DFT results

r2SCAN+rVV10 run on MgGa2SnAs4(110) [I-42m], terminated by half a layer of Ga2As2, with MgSnAs2 beneath finished: surface energy σ = 1.1 J/m^2
DFT (r2SCAN) run on Ba3Ta4O12(110) [Im-3m], terminated by half a layer of Ba2Ta2O2, with 4 O beneath finished: surface energy σ = 1.6 J/m^2